According to G0W0@ωB97X-D3(BJ)//ωB97X-D3(BJ), gaseous RuO2Cl2 (name: dichlorodioxoruthenium) (remark: not checked against measurements) has an electron binding energy of occupied level 7, numbered downward from the highest with degenerate levels taken together of 13.8 eV, an electron binding energy of occupied level 8, numbered downward from the highest with degenerate levels taken together of 15.3 eV, an electron binding energy of occupied level 9, numbered downward from the highest with degenerate levels taken together of 15.4 eV, an electron binding energy of occupied level 10, numbered downward from the highest with degenerate levels taken together of 16.6 eV, an electron binding energy of occupied level 11, numbered downward from the highest with degenerate levels taken together of 16.8 eV and an electron binding energy of occupied level 12, numbered downward from the highest with degenerate levels taken together of 17.2 eV.
According to G0W0@ωB97X-D3(BJ)//ωB97X-D3(BJ), gaseous Hdmamp (name: 1-dimethylamino-2-methyl-2-propanol) has an electron binding energy of occupied level 7, numbered downward from the highest with degenerate levels taken together of 13.9 eV, an electron binding energy of occupied level 8, numbered downward from the highest with degenerate levels taken together of 14.2 eV, an electron binding energy of occupied level 9, numbered downward from the highest with degenerate levels taken together of 14.9 eV, an electron binding energy of occupied level 10, numbered downward from the highest with degenerate levels taken together of 15.6 eV, an electron binding energy of occupied level 11, numbered downward from the highest with degenerate levels taken together of 16.3 eV and an electron binding energy of occupied level 12, numbered downward from the highest with degenerate levels taken together of 16.9 eV.
According to G0W0@ωB97X-D3(BJ)//ωB97X-D3(BJ), gaseous AlFCl (name: chlorofluoroaluminium) (remark: not checked against measurements) has an electron binding energy of occupied level 7, numbered downward from the highest with degenerate levels taken together of 25.3 eV and an electron binding energy of occupied level 8, numbered downward from the highest with degenerate levels taken together of 36.1 eV.
At the G0W0@ωB97X-D3(BJ)//ωB97X-D3(BJ) level, gaseous AsO2Br (name: bromodioxoarsenic) shows an electron binding energy of occupied level 7, numbered downward from the highest with degenerate levels taken together of 14.7 eV, an electron binding energy of occupied level 8, numbered downward from the highest with degenerate levels taken together of 15.3 eV and an electron binding energy of occupied level 9, numbered downward from the highest with degenerate levels taken together of 19.1 eV.
According to G0W0@ωB97X-D3(BJ)//ωB97X-D3(BJ), gaseous P(NH2) (name: amidophosphorus) (remark: not checked against measurements; a ground state's spin is unsure) has an electron binding energy of occupied level 7, numbered downward from the highest with degenerate levels taken together of 17.6 eV, an electron binding energy of occupied level 8, numbered downward from the highest with degenerate levels taken together of 18.4 eV, an electron binding energy of occupied level 9, numbered downward from the highest with degenerate levels taken together of 19.4 eV and an electron binding energy of occupied level 10, numbered downward from the highest with degenerate levels taken together of 27.8 eV.
At the G0W0@ωB97X-D3(BJ)//ωB97X-D3(BJ) level, gaseous SiCl3(OtBu) (name: (tert-butoxy)trichlorosilane) shows an electron binding energy of occupied level 7, numbered downward from the highest with degenerate levels taken together of 12.9 eV, an electron binding energy of occupied level 8, numbered downward from the highest with degenerate levels taken together of 13.2 eV, an electron binding energy of occupied level 9, numbered downward from the highest with degenerate levels taken together of 13.6 eV, an electron binding energy of occupied level 10, numbered downward from the highest with degenerate levels taken together of 14.1 eV, an electron binding energy of occupied level 11, numbered downward from the highest with degenerate levels taken together of 14.4 eV and an electron binding energy of occupied level 12, numbered downward from the highest with degenerate levels taken together of 14.9 eV.
According to G0W0@ωB97X-D3(BJ)//ωB97X-D3(BJ), gaseous Ge(OMe)4 (name: tetramethoxygermane) has an electron binding energy of occupied level 7, numbered downward from the highest with degenerate levels taken together of 15.6 eV, an electron binding energy of occupied level 8, numbered downward from the highest with degenerate levels taken together of 16.4 eV and an electron binding energy of occupied level 9, numbered downward from the highest with degenerate levels taken together of 18.4 eV.
At the G0W0@ωB97X-D3(BJ)//ωB97X-D3(BJ) level, gaseous NbOCl2 (name: dichlorooxoniobium) (remark: not checked against measurements) shows an electron binding energy of occupied level 7, numbered downward from the highest with degenerate levels taken together of 13.9 eV, an electron binding energy of occupied level 8, numbered downward from the highest with degenerate levels taken together of 13.9 eV, an electron binding energy of occupied level 9, numbered downward from the highest with degenerate levels taken together of 14.1 eV, an electron binding energy of occupied level 10, numbered downward from the highest with degenerate levels taken together of 14.3 eV, an electron binding energy of occupied level 11, numbered downward from the highest with degenerate levels taken together of 24.9 eV and an electron binding energy of occupied level 12, numbered downward from the highest with degenerate levels taken together of 27.9 eV.
At the G0W0@ωB97X-D3(BJ)//ωB97X-D3(BJ) level, gaseous As(SH)3 (name: tris(sulfanyl)arsine) shows an electron binding energy of occupied level 7, numbered downward from the highest with degenerate levels taken together of 18.5 eV.
According to G0W0@ωB97X-D3(BJ)//ωB97X-D3(BJ), gaseous Ru(EtCp)Et(CO)2 (name: dicarbonyl(ethyl)(ethylcyclopentadienyl)ruthenium) (remark: not checked against measurements) has an electron binding energy of occupied level 7, numbered downward from the highest with degenerate levels taken together of 12.0 eV, an electron binding energy of occupied level 8, numbered downward from the highest with degenerate levels taken together of 12.4 eV, an electron binding energy of occupied level 9, numbered downward from the highest with degenerate levels taken together of 12.8 eV, an electron binding energy of occupied level 10, numbered downward from the highest with degenerate levels taken together of 13.6 eV, an electron binding energy of occupied level 11, numbered downward from the highest with degenerate levels taken together of 14.1 eV and an electron binding energy of occupied level 12, numbered downward from the highest with degenerate levels taken together of 14.5 eV.
According to G0W0@ωB97X-D3(BJ)//ωB97X-D3(BJ), gaseous HfEtCl3 (name: trichloro(ethyl)hafnium) (remark: not checked against measurements) has an electron binding energy of occupied level 7, numbered downward from the highest with degenerate levels taken together of 13.4 eV, an electron binding energy of occupied level 8, numbered downward from the highest with degenerate levels taken together of 13.9 eV, an electron binding energy of occupied level 9, numbered downward from the highest with degenerate levels taken together of 15.0 eV, an electron binding energy of occupied level 10, numbered downward from the highest with degenerate levels taken together of 15.7 eV, an electron binding energy of occupied level 11, numbered downward from the highest with degenerate levels taken together of 20.4 eV and an electron binding energy of occupied level 12, numbered downward from the highest with degenerate levels taken together of 24.2 eV.
At the G0W0@ωB97X-D3(BJ)//ωB97X-D3(BJ) level, gaseous Ru(CO)4(PH3) (name: tetracarbonyl(phosphine)ruthenium) (remark: not checked against measurements) shows an electron binding energy of occupied level 7, numbered downward from the highest with degenerate levels taken together of 14.4 eV, an electron binding energy of occupied level 8, numbered downward from the highest with degenerate levels taken together of 14.7 eV, an electron binding energy of occupied level 9, numbered downward from the highest with degenerate levels taken together of 14.7 eV, an electron binding energy of occupied level 10, numbered downward from the highest with degenerate levels taken together of 15.3 eV, an electron binding energy of occupied level 11, numbered downward from the highest with degenerate levels taken together of 15.6 eV and an electron binding energy of occupied level 12, numbered downward from the highest with degenerate levels taken together of 16.1 eV.
At the G0W0@ωB97X-D3(BJ)//ωB97X-D3(BJ) level, gaseous MoCl6 (name: molybdenum hexachloride) (remark: not checked against measurements) shows an electron binding energy of occupied level 7, numbered downward from the highest with degenerate levels taken together of 25.1 eV and an electron binding energy of occupied level 8, numbered downward from the highest with degenerate levels taken together of 25.9 eV.
According to G0W0@ωB97X-D3(BJ)//ωB97X-D3(BJ), gaseous Ta(NH2)5 (name: pentaamidotantalum) (remark: not checked against measurements) has an electron binding energy of occupied level 7, numbered downward from the highest with degenerate levels taken together of 12.9 eV, an electron binding energy of occupied level 8, numbered downward from the highest with degenerate levels taken together of 13.6 eV, an electron binding energy of occupied level 9, numbered downward from the highest with degenerate levels taken together of 14.2 eV, an electron binding energy of occupied level 10, numbered downward from the highest with degenerate levels taken together of 15.3 eV, an electron binding energy of occupied level 11, numbered downward from the highest with degenerate levels taken together of 16.0 eV and an electron binding energy of occupied level 12, numbered downward from the highest with degenerate levels taken together of 16.3 eV.
According to G0W0@ωB97X-D3(BJ)//ωB97X-D3(BJ), gaseous BMe2(OH2) (name: aquadimethylboron) (remark: not checked against measurements) has an electron binding energy of occupied level 7, numbered downward from the highest with degenerate levels taken together of 14.2 eV, an electron binding energy of occupied level 8, numbered downward from the highest with degenerate levels taken together of 15.3 eV, an electron binding energy of occupied level 9, numbered downward from the highest with degenerate levels taken together of 15.7 eV, an electron binding energy of occupied level 10, numbered downward from the highest with degenerate levels taken together of 17.7 eV, an electron binding energy of occupied level 11, numbered downward from the highest with degenerate levels taken together of 20.6 eV and an electron binding energy of occupied level 12, numbered downward from the highest with degenerate levels taken together of 21.8 eV.
According to G0W0@ωB97X-D3(BJ)//ωB97X-D3(BJ), gaseous HfCl3(NCO) (name: trichloro(isocyanato)hafnium) (remark: not checked against measurements) has an electron binding energy of occupied level 7, numbered downward from the highest with degenerate levels taken together of 14.1 eV, an electron binding energy of occupied level 8, numbered downward from the highest with degenerate levels taken together of 16.5 eV, an electron binding energy of occupied level 9, numbered downward from the highest with degenerate levels taken together of 17.1 eV, an electron binding energy of occupied level 10, numbered downward from the highest with degenerate levels taken together of 18.3 eV, an electron binding energy of occupied level 11, numbered downward from the highest with degenerate levels taken together of 25.0 eV and an electron binding energy of occupied level 12, numbered downward from the highest with degenerate levels taken together of 29.0 eV.